Simulation summary

aqueous reaction CH3COOH + Si(OH)3(OB(OH)2) → B(OH)2(OC(O)(CH3)) + Si(OH)4, undissociated solutes at 1 mol L⁻¹ in pure water, no explicit solvent molecules; r²SCAN-D4/SMD//B3LYP-D4 (remark: checked against only a few measurements); free energy of reaction ΔG_r (T = 25 °C): 19.2 kJ mol⁻¹
conversion of adsorbed Mo(NH2)Br2 to adsorbed Mo(HBr)(NH)Br on Mo/N-terminated β-Mo2N(001); harmonic transition-state theory on optB88-vdW//rev-vdW-DF2 (remark: the same calculation in rev-vdW-DF2 missed its lab check on barriers; only an estimate, as no saddle converged); log₁₀ of the forward rate constant k_f (s⁻¹) at 200 °C: -7.8; log₁₀ of the forward rate constant k_f (s⁻¹) at 300 °C: -4.1; log₁₀ of the forward rate constant k_f (s⁻¹) at 400 °C: -1.4
Be-substituted wurtzite AlN, 12.5% on cation sites, with 4.17% of N sites vacant to compensate, stress-free, Al42Be6N46 SQS supercell, one configuration; PBEsol (remark: the same calculation in r2SCAN+rVV10 missed its lab check); electromechanical coupling coefficient k_t²: 7.6 %
interstitial H2 molecule in a-InGaZnO of composition In:Ga:Zn = 3:2:1, mean across sites adjacent to voids; HSE06 (relaxed in HSE06) + transition-state theory with r²SCAN prefactors (remark: a learned potential made the glass; not checked against measurements); log10 of the lowest-barrier hop rate per second, H2 → H on metal + hydroxyl, charge 0, 100 °C: 5.4; log10 of the lowest-barrier hop rate per second, H2 → H on metal + hydroxyl, charge 0, 250 °C: 7.3; log10 of the lowest-barrier hop rate per second, H2 → H on metal + hydroxyl, charge 0, 400 °C: 8.4